formula & space group & theory & energy of mixing from Ti3Pt4Bi4 and Ti3Ni4Bi4 in the I-42m structure [meV/atom] \\
\hline
Bi$_4$Ni$_2$Pt$_2$Ti$_3$ & C2, No. 5 & HSE06 & 10.19 \\